Simulation summary

## AlSiCN (P3m1), (011̄3) surface plane
r²SCAN results
remark: may be polar
surface energy σ: 3.05 J m⁻²

## Mn₈InSn₃S₁₆ (Pmmm), (100) surface plane
r²SCAN results
surface energy σ: 0.63 J m⁻²

## LiZn5Sn5VN12 (Pc), (001) surface
r²SCAN results
surface energy σ: 1.63 J m⁻²

## Hf₃CN (R3m), (011̄8) surface plane
r²SCAN results
surface energy σ: 2.04 J m⁻²

## Ir₆Sn₅Bi (P6̄2m), (101̄0) surface plane
r²SCAN results
surface energy σ: 1.45 J m⁻²

## NbMoGeSi₃ (P4mm), (001) surface plane
r²SCAN results
surface energy σ: 1.75 J m⁻²

## orthorhombic PtSi (Pnma), (101) surface plane
r²SCAN results
surface energy σ: 1.40 J m⁻²

## IrTe₂ (Pa3̄), (110) surface plane
r²SCAN+rVV10 results
surface energy σ: 0.72 J m⁻²

## AlSbO₄ (Cmmm), (100) surface plane
r²SCAN results
surface energy σ: 0.81 J m⁻²

## BeH2 (P41212), (112) surface
r²SCAN results
surface energy σ: 0.57 J m⁻²

## Sb₂Te₃ (Pnma), (103) surface plane
r²SCAN+rVV10 results
surface energy σ: 0.23 J m⁻²

## Sn₃As₄ (P4̄3m), (211) surface plane
r²SCAN results
remark: may be polar
surface energy σ: 0.57 J m⁻²